crystal & space group & system & theory & result \\
\hline
rhombohedral ordered In$_{0.2}$Ga$_{0.8}$P (11$\bar{2}$0) & R3m & 7.8 Å thick film & HISS & theoretical smallest valence-to-conduction band gap at the same k-point 2.645 eV \\
monoclinic HfSeTe & Cm & - & r²SCAN+D3(BJ) & lattice parameter along the a axis 14.66 Å; b-axis lattice constant 3.862 Å; lattice constant c 9.528 Å; crystal density 7.497 g/cm3; mean NN distance 2.727 Å; β (conventional cell) 108.4 degrees \\
Mg3Zn4O7 & C2/m & neutral Zn-on-Mg antisite (site 1 of 2), 28-atom cell & DFT (r2SCAN) & average outward displacement of the defect's nearest neighbors 0.023 Å; largest displacement of a host atom 0.026 Å \\
monoclinic Ga$_5$NPAs$_3$ (010) & Cm & 7.6 Å thick film & HSEsol & theoretical smallest valence-to-conduction band gap at the same k-point 2.081 eV \\